Computed values

Crystal & Space group & System & Theory & Remark & Result \\
\hline
an In vacancy near the interface of pseudomorphic In0.5Ga0.5As on InP(001) & - & 5.1 Å into the In0.5Ga0.5As from interface 1, at a site bonded to 4 As & HSE06 & one site in one model; a metastable level; the defect moves or rebonds away from this site; this method missed its lab check & thermodynamic charge-state transition energy (0/-1) from the valence band top of InP 0.77 eV; E_CBM(InP) − ε(0/-1) 0.55 eV \\
trinickel silicide (Ni3Si) & Pm-3m, cubic & Cr in an interstitial position (Cr_i) & optB86b-vdW on r²SCAN geometries & not checked against measurements; it pushes an atom of Ni off its site & dissolution energy of Cr, referenced to bulk Cr 4.10 eV \\
gas-phase oxidative-addition pathway from IrCl(CO)3 + SiH2Cl2 to IrH(SiHCl2)Cl(CO)3 & - & - & transition-state theory with Eckart tunneling on PW6B95-D3(BJ)//ωB97X-D3(BJ) & the same calculation in ωB97M-V missed its lab check on rates; may be far slower at low pressure & log10 k at 100 °C (high-pressure limit, k in cm³ molecule⁻¹ s⁻¹) -18.4; log10 k at 200 °C (high-pressure limit, k in cm³ molecule⁻¹ s⁻¹) -17.7; log10 k at 300 °C (high-pressure limit, k in cm³ molecule⁻¹ s⁻¹) -17.3; log10 k at 400 °C (high-pressure limit, k in cm³ molecule⁻¹ s⁻¹) -16.9 \\
Ti diffusion along the coincidence interface of Ir(111) with Si-terminated 3C-SiC(111) & - & matched at 4:3 surface cells, rotated by 30°, SiC strained by 1.9% and 1.9% & RPBE & the same calculation in r2SCAN missed its lab check; an idealized interface & substitutional titanium energy relative to the most stable titanium state there 0.00 eV; relative energy of the substitutional Ti–vacancy pair on Ir sites, referenced to the most stable Ti state there 1.01 eV \\
bare (10-10)-oriented AlN surface & - & ordered monolayer of the carboxylic acid C12H24O2 (R-COOH → RCOO* + H*, R = undecyl, H* on a surface anion), 3.24 molecules per nm², 1 per cell & rev-vdW-DF2 & this kind of calculation missed its lab check; such tilts were far too large & cant angle of the chains from the surface normal 52 ° \\
hydroxylated α-Al2O3(0001), with 15.3 bridging OH per nm² & - & Cl atom (in Cl3HOW; bonded to W; one of 3 alike) of the adsorbed product of the step O-WCl4* + H2O → O-WCl3(OH)* + HCl (earlier: WCl5 binds at O-H and loses Cl as HCl), coverage 0.73 per nm² & PBEsol ΔSCF on r²SCAN+rVV10 geometries & its lab check passed, but had no case like this; the product may have lower forms & Cl 2p3/2 BE (vs. E_vac of the adsorbate-free surface, one-point calibration to experiment) 202.20 eV \\
gallium nitride (GaN) & - & Fe-for-Ga substitution adjacent to an O-for-N substitution (Fe_Ga–O_N), charge +1, spin 5/2, about Cs symmetry, nucleus: Ga with 4 N at 1.94 to 1.95 Å, 3.2 Å from the atom with the most spin, mean of 2 alike & HSE06 & the isotropic part lacks core polarization & ⁶⁹Ga A-tensor eigenvalue of least magnitude 5.01 MHz; middle principal value of A(⁶⁹Ga) by magnitude 5.78 MHz; largest-magnitude principal value of the ⁶⁹Ga hyperfine tensor 8.87 MHz \\
protolytic cleavage of a ligand from Ti(CH3)Cl3 by CH3CH(CH3)OH yielding Ti(CH3CH(CH3)O)Cl3 and CH4 in the gas phase & - & - & ωB97M-V//ωB97X-D3(BJ) & this method missed its lab check on activation energies & ΔH‡ (298 K, singlet path, vs. separated reactants) 34.5 kJ mol⁻¹ \\
gaseous SiH2(SMe2) & - & name: (dimethyl sulfide)dihydridosilicon & binary-encounter-Bethe (BEB) theory on G0W0 levels//ωB97X-D3(BJ) & this method missed its lab check & maximum total ionisation cross section by electron impact 15.4 Å² \\
inward H transport at the spin-polarized, ferromagnetic Ni(111) surface & - & the most weakly bound atom of an adsorbed layer of 14.7 H atoms/nm² (7 per cell), with the others left on the surface, from its most stable site on the surface to that up to 2.15 Å deep & r²SCAN+rVV10 on rescaled rev-vdW-DF2 geometries & not checked against measurements; the saddle leads to a state with another adatom moved & ZPE-uncorrected overall barrier 0.78 eV \\
zinc selenide (ZnSe) & - & H in an interstitial position (H_i), charge +1, no free-carrier scattering, 1e20 defects/cm³ & PBEsol (partly with r²SCAN force constants) + T-matrix and Boltzmann transport & the same calculation in r2SCAN missed its lab check on dopants that give free carriers; the defect's scattering is probably a little low; rough, as an atom is too loosely held to be harmonic & κph at 300 K for a 20 nm phonon-boundary scattering length 3.08 W/m·K; κph at 300 K for a 100 nm phonon-boundary scattering length 5.16 W/m·K; κph at 300 K for a 1000 nm phonon-boundary scattering length 7.47 W/m·K \\
SiO2 on (1-100) GaN & - & Ga atom (bonded to 3 N at 1.91 to 1.95 Å; 1.9 Å from the defect's centre; 3.5 Å into the GaN from the interface) at an N vacancy (charge +1; 4.4 Å into the GaN from the interface) in a stack & r²SCAN ΔSCF on HSE06 geometries & atoms' shifts narrowly missed their lab check; one small model of the interface & shift in the gallium 2p core-electron binding energy from its mean inside the pristine GaN 0.58 eV \\
monoclinic ZrO2 & P21/c & vanadium (V, which isn't a vacancy) on Zr's site, charge -2, spin 3/2, about C1 symmetry & DD-PBE0 on HSE06 geometries & - & sum of O atomic spin populations 0.25 electrons; sum of V atomic spin populations 2.67 electrons; sum of Zr atomic spin populations 0.08 electrons \\
a-In-Zn-O (In:Zn = 5:1) containing an H_i defect & - & 174-atom sample no. 4, Fermi level at the conduction band minimum, against ½H2 & HSE06 & a learned potential made the glass; the activation energy is too high, to judge by measurements & sum of the lowest formation energy and the long-range migration barrier, charge +1 -0.32 eV \\
gallium arsenide (GaAs) & - & N-for-As substitution adjacent to a Sn-for-Ga substitution (N_As–Sn_Ga), charge -1, C3v symmetry, local vibrational mode: the only one, 2-fold degenerate & r²SCAN & - & harmonic vibrational frequency 606 1/cm; harmonic wavenumber for a supercell of 64 lattice sites with single-k-point sampling 575 1/cm; localised-mode wavenumber in the harmonic approximation for ¹⁵N rather than ¹⁴N on the defect's N site 587 1/cm \\
low-density amorphous InGaZnO4 (5.53 g/cm³) & - & O atom (bonded to 3 In and 1 Zn; 3.80 Å from the defect) at an O vacancy with one H 2.5 Å away (charge -1; as H on metal; the missing O was bonded to 4 In; the metals nearest to the vacant site are In at 1.9 Å, In at 2.0 Å, In at 2.5 Å, In at 2.7 Å and Ga at 3.6 Å) & LAK on r²SCAN geometries & such values missed their lab check; a learned potential made the glass; metals trap two of the electrons, and in HSE06 such forms are almost never as stable as charge +1; includes a lasting rearrangement of the glass & nuclear quadrupole coupling constant C_Q of ¹⁷O -1.30 MHz \\
osmium monosilicide (OsSi) & Pm-3m, cubic & free-standing 1.91 nm thick (100) film, 13 atomic layers, both faces Si-terminated, 300 K, current along [011] & PBEsol on rescaled r²SCAN geometries & not checked against measurements; functionals differ widely on its moments & G_ball/W (ΔEF = -0.2 eV) 15.9 G₀/nm; G_ball/W (ΔEF = -0.1 eV) 16.0 G₀/nm; G_ball/W (ΔEF = +0.1 eV) 12.7 G₀/nm; G_ball/W (ΔEF = +0.2 eV) 11.2 G₀/nm \\
B–O bond breaking by H2PO4⁻(aq) in the BF2-OSi(OH)3 cluster model of borosilicate glass & - & 3 further explicit waters, etchant at 1 mol/L, associative path & r²SCAN-D4/SMD//B3LYP-D4 & this method missed its lab check; no saddle was found, so a constrained structure stands in for it & G_rel of the 1st TS (forming B–O bond, 25 °C, zero at separated reactants) 1.8 kJ mol⁻¹; G_rel of the second TS (B–O bond rupture with 2 H transfers, 25 °C, isolated reactants = 0) 4.0 kJ mol⁻¹ \\
OH/H-terminated Si(100)-(2×1) (one of each per dimer, all OH on the same side of the dimer row) & - & Hf atom (in a molecule with no bond to the surface; bonded to 3 N and 5 C) of intact adsorbed HfCp(NMe2)3, coverage 0.85 per nm² & HSE06 ΔSCF on r²SCAN+rVV10 geometries & not checked against measurements; the surface is metastable, as it has a lower form; less sure for a transition metal in a compound & hafnium 4f7/2 binding energy minus that of hafnium bonded to 3 nitrogen and 5 carbon atoms in gaseous HfCp(NMe2)3 0.06 eV \\
amorphous Ga-Zn-O with Ga:Zn = 1:1 & - & O atom (bonded to 2 Ga and 1 Zn; 2.73 Å from the defect) at interstitial H (charge +1; as a hydroxyl; nearest metals Zn at 2.4 Å, Ga at 2.4 Å, Zn at 2.4 Å, Ga at 2.6 Å and Zn at 3.0 Å) & HSE06 on r²SCAN geometries & such values missed their lab check; a learned potential made the glass; the sign means little, as η is near 1 & nuclear quadrupole coupling constant C_Q of ¹⁷O 5.12 MHz \\
one H atom filling a single Ni vacancy 4.3 Å beneath the Al-terminated (100) facet of NiAl & - & H sits at the side of the vacancy, whose formation is included & RPBE on rescaled rev-vdW-DF2 geometries & the same calculation in rev-vdW-DF2 missed its lab check on pure metals; the clean slab may be magnetic; run without spin, though it may be magnetic & substitutional energy of H in place of Ni (H from ½ H2 gas, Ni to FM bulk Ni) 1.68 eV \\
•N≡Al2Ga dangling bond with an added F, near the interface of SiO2 on polar-face Al0.25Ga0.75N & - & 1.0 Å into the Al0.25Ga0.75N from interface 2, the N face, (000-1), of Al0.25Ga0.75N against SiO2 & HSE06 & one site in one model & total spin magnetisation in charge state 0 0.00 μB; nearest-neighbor distance of the F atom, to N, charge state 0 1.443 Å; IAO charge of the F atom, charge state 0 -0.19 e \\
rhombohedral molybdenum disulfide & - & Be-for-Mo substitution (Be_Mo), with the pure elements as reservoirs & r²SCAN+rVV10 with HSE06 band edges & a lower state may be missing; not checked against measurements & midgap formation energy 4.51 eV; most stable charge state with the Fermi level at midgap -1 e \\
a shorted capacitor of tetragonal (P4mm) PbZr0.5Ti0.5O3 (001) between Ni-ended NiAl(001) electrodes & - & 16 cation planes thick, ending in (Zr,Ti)O2 below and PbO above, ordered alloy, CsCl-type NiAl strained to fit the film, abrupt single-domain model, polarized away from the top interface, at the interface that the polarization points away from & r²SCAN+rVV10 & not checked against measurements & d_int (last cation plane of the film to first plane of the electrode) 2.38 Å; interface-plane rumpling on the electrode side 0.24 Å; Q_Bader/A of the electrode's nearer half 1.74 e/nm²; average net charge on the film's outermost oxygen atoms from Bader analysis -1.20 e; max. height of film O above the film's terminating cation layer 0.49 Å \\